Computed values

InBaP (P3m1) by DFT (PBEsol) => lowest optical phonon at the zone centre (negative if imaginary) 91.35 cm⁻¹, mean lattice thermal conductivity at 300 K 3.392 W/(m K), lattice thermal conductivity across the c axis at 300 K 3.512 W/(m K), lattice thermal conductivity along the c axis at 300 K 3.153 W/(m K), mean lattice thermal conductivity at 300 K with a single isotope of each element 3.399 W/(m K)
WVCN (R-3m) by DFT (PBEsol) => lowest optical phonon at the zone centre (negative if imaginary) 55.26 cm⁻¹
Al2B2P3Sb (R3m) by DFT (PBEsol) => lowest optical phonon at the zone centre (negative if imaginary) 74.84 cm⁻¹
PtSrSeO6 (P312) by DFT (PBEsol) => lowest optical phonon at the zone centre (negative if imaginary) 122.9 cm⁻¹, mean electronic relative permittivity 4.794, long-wavelength refractive index (mean over directions) 2.190, birefringence (extraordinary less ordinary index) -0.524
BaSi2 (P6/mmm) by DFT-LDA => lowest optical phonon at the zone centre (negative if imaginary) -84.02 cm⁻¹
AlGa2In2As5 (I-4m2), +1.6% biaxial strain in the (001) plane, other dimensions held by DFT (r2SCAN) => lowest optical phonon at the zone centre (negative if imaginary) 50.34 cm⁻¹
GaAlBi2 (R3m) by SevenNet-l3i5 (machine-learned potential) => lowest optical phonon at the zone centre (negative if imaginary) 30.76 cm⁻¹
Mg2Pb3S5 (R-3m), +2% uniaxial strain along [1-100] by MACE-MPA-0 (machine-learned potential) => lowest optical phonon at the zone centre (negative if imaginary) 31.87 cm⁻¹
YSc2Al3N6 (P-3m1) by DFT (PBEsol) => lowest optical phonon at the zone centre (negative if imaginary) 107.5 cm⁻¹
Ga3In4Sb3As4 (R3m) by PET-OMAD-S (machine-learned potential) => lowest optical phonon at the zone centre (negative if imaginary) 22.51 cm⁻¹
InGaBi2 (I-42d) by DFT (r2SCAN) => lowest optical phonon at the zone centre (negative if imaginary) 28.06 cm⁻¹
Ta2YLaO8 (C2) by hybrid DFT (HSE06) => lowest optical phonon at the zone centre (negative if imaginary) 108.2 cm⁻¹
InAgRb2Cl6 (Fm-3m), on the lattice of Rb2AgGaCl6 by DFT (r2SCAN) => lowest optical phonon at the zone centre (negative if imaginary) -53.22 cm⁻¹, mean electronic relative permittivity 3.417, long-wavelength refractive index (mean over directions) 1.849, birefringence (extraordinary less ordinary index) 0.000
BeCN2 (I-42d), at 12 GPa by DFT (r2SCAN) => lowest optical phonon at the zone centre (negative if imaginary) 123.9 cm⁻¹, mean lattice thermal conductivity at 300 K 32.74 W/(m K), lattice thermal conductivity across the c axis at 300 K 25.28 W/(m K), lattice thermal conductivity along the c axis at 300 K 47.67 W/(m K), mean lattice thermal conductivity at 300 K with a single isotope of each element 32.81 W/(m K)
Al3P2As (I-4m2), +0.5% biaxial strain in the (110) plane by DFT (PBEsol) => lowest optical phonon at the zone centre (negative if imaginary) 101.8 cm⁻¹, mean lattice thermal conductivity at 300 K 41.40 W/(m K), lattice thermal conductivity across the c axis at 300 K 46.91 W/(m K), mean lattice thermal conductivity at 300 K with a single isotope of each element 41.40 W/(m K)
gamma-CuTi-type AgTi, +0.8% uniaxial strain along [110] by EAM (force field) => lowest optical phonon at the zone centre (negative if imaginary) 82.52 cm⁻¹